Simulation summary

Task: estimate the RPBE at r2SCAN's lattice result for a vacancy of Ga next to interstitial H in CuAu-I ordered InGaAs2 in P-4m2 (In and Ga in alternate (001) planes (the real alloy is mostly random), charge -2, Cs symmetry).
Answer: d(H–As) at the defect (64-atom host supercell, 1 k-point) 1.525 Å